DFT results

α-TeO2 [P41212], P on Te's site, with the pure elements as reservoirs by HSE06 (remark: not checked against measurements) -> formation energy (E$_F$ = E$_g$/2) -2.71 eV, equilibrium charge state for a mid-gap Fermi level 1 e, formation energy at the VBM for charge state +1 -4.81 eV, formation energy at the VBM for charge state 0 -2.53 eV, formation energy at the VBM for charge state -1 -0.17 eV
c-indium oxide, In-site C, carbon shifted to an interstitial-like position next to the vacated C2 indium site, +1 charged defects at 1×10²⁰ per cm³, scattering by free carriers omitted by PBEsol (partly with r²SCAN force constants) + T-matrix and Boltzmann transport (remark: the same calculation in r2SCAN missed its lab check on dopants that give free carriers; rough, as an atom is too loosely held to be harmonic) -> mean phonon-defect scattering rate at 0.5 THz (mass perturbation only) 0.013 ns⁻¹, mean phonon-defect scattering rate at 1 THz (mass perturbation only) 0.20 ns⁻¹, mean phonon-defect scattering rate at 1.5 THz (mass perturbation only) 0.90 ns⁻¹, mean phonon-defect scattering rate at 2 THz (mass perturbation only) 2.6 ns⁻¹, mean phonon-defect scattering rate at 3 THz (mass perturbation only) 11 ns⁻¹, mean phonon-defect scattering rate at 4 THz (mass perturbation only) 34 ns⁻¹
α-In$_2$Se$_3$-like monolayer Ga$_2$Se$_3$, at -2% biaxial strain, uniform polarization reversal at fixed lattice, starting with the fourfold metal below and sixfold above, s is the path length over all atoms by r²SCAN+rVV10 (remark: not checked against measurements) -> height of the middle anion above the metals' mean at s = 2.18 Å 0.00 Å
gaseous [AlI3]2, name: aluminium triiodide dimer by ωB97M-V without VV10//ωB97X-D3(BJ) (remark: not checked against measurements) -> orientationally averaged static electronic polarizability 37.5 Å³
zinc- and titanium-codoped wurtzite Al$_{0.67}$Sc$_{0.33}$N, with 2.08% and 2.08% of cation sites occupied, respectively, fully relaxed Al$_{30}$Sc$_{16}$TiZnN$_{48}$ supercell, one special quasi-random structure by r²SCAN+rVV10 -> clamped static relative permittivity perpendicular to the c axis 9.65, static dielectric constant parallel to c at constant strain, ε$_∥$^S 13.69
Nb (niobium) [#229], H interstitial, ground-state configuration, H adjacent to 4 Nb, H$_2$ gas as the H reservoir by RPBE on rescaled r²SCAN geometries -> dissolution energy neglecting zero-point vibrations -0.27 eV, dissolution energy with r2SCAN zero-point correction -0.17 eV
amorphous HfO$_2$ with 6.7 OH/nm², bis(ethylcyclopentadienyl)ruthenium adsorbed on a full inhibitor layer of butylphosphonic acid (bound by BuPO3H2 + OH* → PC4H10O3* + H2O; 3.3 per nm²), less one molecule per cell,, 1.19 nm² supercell, gas pressure 10 Pa by transition-state theory on rev-vdW-DF2//r²SCAN+rVV10 (remark: not checked against measurements; one patch of a glass that a learned potential made; with estimated vibrations) -> log10 θ$_{eq}$ of the intact molecule at 250 °C, neglecting reactions -2.9
β-lithium aluminide [#227] by HSE06 (remark: not checked against measurements) -> total Fermi surface area, summed over both spins 5.92 Å⁻², mean Fermi velocity v$_F$ 5.55 ×10⁵ m/s, g(E$_F$), electronic density of states per atom at the Fermi level 0.144 states/(eV atom)
OH adsorbed on bare anatase TiO2(101), coverage 0.86 per nm², intact by r²SCAN+rVV10 -> Bader charge on the adsorbate (net, positive for electron loss) -0.16 e, ΔE$_{vac}$ on adsorption -0.22 eV, magnitude of the net Hirshfeld spin moment on the adsorbate 0.69 μ_B
β-phase Si$_3$N$_4$(0001) with 6.0 NH$_2$ and 6.0 NH per square nanometre and NH$_3$ adsorbed on it, adsorbed as the whole molecule, 0.67 per square nanometre by RPBE-D3//r²SCAN+rVV10 (remark: not checked against measurements) -> energy of adsorption, negative when adsorption is favorable -0.31 eV
bare, unpassivated (0001) surface of the α polymorph of Al$_2$O$_3$, C atom (bonded to N and 3 C; C-N 1.50 Å, C-C 1.52 to 1.53 Å) of intact adsorbed W(NtBu)2(NMe2)2, 0.73 nm⁻² coverage by PBEsol ΔSCF on r²SCAN+rVV10 geometries (remark: its lab check passed, but had no case like this) -> C 1s XPS binding energy referred to the vacuum level of the surface before adsorption and calibrated to a single measured peak 291.37 eV
gaseous Sb(OMe)2, name: dimethoxoantimony by B2GP-PLYP-D3(BJ)//ωB97X-D3(BJ) (remark: not checked against measurements) -> vertical ionisation energy (VIE) 7.53 eV, adiabatic IP 6.90 eV, EA_v 0.86 eV, adiabatic electron affinity 1.12 eV, vertical detachment energy (VDE) of the anion 1.24 eV
calcium- and silicon-codoped wurtzite AlN, with 8.33% and 8.33% of cation sites occupied, respectively, zero pressure, single Al$_{40}$Ca$_4$Si$_4$N$_{48}$ SQS realization, uniform (no nucleation or domain walls) switching through the layered hexagonal structure by PBEsol (remark: not checked against measurements) -> polarization reversal barrier 206.5 meV per formula unit, energy difference between the reversed and initial states at fixed dopant positions 1.9 meV per formula unit, P$_s$ = ΔP/2 along the c axis 131.7 μC/cm²
amorphous HfO2 on amorphous In2O3, Hf atom (bonded to 6 O at 1.96 to 2.47 Å; 3.4 Å from the defect's centre; 1.0 Å into the amorphous HfO2 from the interface) at an O vacancy with added NH (charge +2; 1.3 Å into the amorphous In2O3 from the interface) in a stack by HSE06 ΔSCF (remark: atoms' shifts narrowly missed their lab check; one small model of the interface; includes a wider rearrangement of the stack; the frozen core made Hf's shifts 21% too large in test molecules) -> Hf 4f core-level shift with respect to the mean binding energy in the interior of a-HfO$_2$ without the defect 0.16 eV
clean RuAl(110), S atom (in C2H5S; bonded to C, and to 2 Ru of the surface) of reacted EtSH (split into C2H5S (on Ru) and H (on Ru)), 1.00 nm⁻² coverage by r²SCAN+rVV10 (remark: other products may be lower) -> r(S-C) 1.85 Å, d$_{min}$(S_ads–Ru_surf) 2.29 Å, longest S–Ru bond length to the surface 2.31 Å, vertical distance above the highest heavy atom of the adsorbate-free surface 1.9 Å
diamond cubic Si [Fd-3m], As on Si's site next to In on Si's site, charge 0, atom: As with 3 Si at 2.39 Å and 1 In at 2.62 Å, part of the defect by r²SCAN ΔSCF (remark: such values missed their lab check; one k-point can split like atoms by about 0.3 eV) -> As 3d binding energy minus that of arsenic substituting for silicon in charge state +1 -0.78 eV, As 3d BE shift due to initial-state effects, relative to the As-on-Si defect at q = +1 -0.80 eV, core-hole screening contribution to the As 3d binding-energy shift with respect to substitutional As_Si with charge +1 0.02 eV